Calculated properties

1. ordered CrSeBr0.5Cl0.5 (Pmm2, orthorhombic): r2SCAN+rVV10 magnitude of CQ(Cl) 19.2 MHz, highest-frequency Cl NQR line 9.97 MHz
2. ordered Ta2Ge0.5Si0.5 (P4/mcc, tetragonal): DFT-r2SCAN magnitude of CQ(Ge) 57.1 MHz, highest-frequency Ge NQR line 9.52 MHz, electric field gradient Vzz at Si 4.25 ×10²¹ V/m², EFG asymmetry (Si) 0.00
3. Ba2MnSbSe5 (Cmc2_1, orthorhombic): r2SCAN+rVV10 magnitude of CQ(Sb) 184 MHz, highest-frequency Sb NQR line 55.0 MHz
4. Ba3HfTi2O9 (P-3m1): DFT-r2SCAN magnitude of CQ(Ti) 0.516 MHz, highest-frequency Ti NQR line 0.111 MHz
5. LaCuAgZn3 (P-6m2, hexagonal): DFT-r2SCAN magnitude of CQ(Zn) 9.18 MHz, highest-frequency Zn NQR line 2.71 MHz
6. Sr2CaRuO6 (P2_1/c, monoclinic): DFT-r2SCAN magnitude of CQ(Ca) 0.605 MHz, highest-frequency Ca NQR line 0.129 MHz, electric field gradient Vzz at Ru -5.96 ×10²¹ V/m², EFG asymmetry (Ru) 0.07, magnitude of CQ(Ru) 66.3 MHz, highest-frequency Ru NQR line 19.9 MHz
7. CaPt2Al2 (I4/mmm): DFT-r2SCAN magnitude of CQ(Al) 0.347 MHz, highest-frequency Al NQR line 0.104 MHz
8. BaCa2F7 (C2/m, monoclinic): DFT-r2SCAN magnitude of CQ(Ca) 1.60 MHz, highest-frequency Ca NQR line 0.339 MHz